First-principles data

Crystal & Symmetry & Method & Electron λ_mfp (300 K, r2SCAN) [nm] \\
\hline
B₈HgTi₅ & Pmmm & phonons alone in r2SCAN, at 300 K & 12.8 \\
CuHfIr₂Mg₂ & P4/mmm & phonons alone in r2SCAN, at 300 K & 21.2 \\
CaZn2Al2Ge2 & P-3m1 & phonons alone in r2SCAN, at 300 K & 18.9 \\
δ-HfN & - & phonons alone in r2SCAN, at 300 K & 4.4 \\
BaGa₂Rh₃ & P6/mmm & phonons alone in r2SCAN, at 300 K & 10.4 \\
Au₃Ba₂Ga₅ & Ibam & phonons alone in r2SCAN, at 300 K & 4.0 \\
Cu₂Ni₂YZn & Cmmm & phonons alone in r2SCAN, at 300 K & 10.1 \\
B₄Nb₂Ti & Immm & phonons alone in r2SCAN, at 300 K & 20.3 \\
B₄C₃HfTi₄ & P-3m1 & phonons alone in r2SCAN, at 300 K & 29.0 \\
Hf2SiAsTe2 & P-4m2 & phonons alone in r2SCAN, at 300 K & 16.3 \\
GaHNbTi₂ & P4/mmm & phonons alone in r2SCAN, at 300 K & 2.1 \\
Bi₂HfNb & P4/nmm & phonons alone in r2SCAN, at 300 K & 18.1 \\
LiMgPt & Cmcm & phonons alone in r2SCAN, at 300 K & 13.9 \\
cubic H₂La & - & phonons alone in r2SCAN, at 300 K & 8.3 \\
Co₂Sc₅ & C2/c & phonons alone in r2SCAN, at 300 K & 1.0 \\
N₄Ta₃W & P-6m2 & phonons alone in r2SCAN, at 300 K & 5.5 \\
fluorite-type PtSn₂ & - & phonons alone in r2SCAN, at 300 K & 14.0 \\
Ag₂AuK₂ & Immm & phonons alone in r2SCAN, at 300 K & 17.6 \\
LiPd2Ga & I4/mmm & phonons alone in r2SCAN, at 300 K & 25.2 \\
Be₂Ni₃Si₂ & R3m & phonons alone in r2SCAN, at 300 K & 14.3 \\
HfAl2Ge & I4/mmm & phonons alone in r2SCAN, at 300 K & 7.1 \\
Ag₄Pd₅Sm & P-4m2 & phonons alone in r2SCAN, at 300 K & 35.3 \\
TiNbB4 & Immm & phonons alone in r2SCAN, at 300 K & 16.2 \\
Al₃NiPrZn & P-6m2 & phonons alone in r2SCAN, at 300 K & 9.1 \\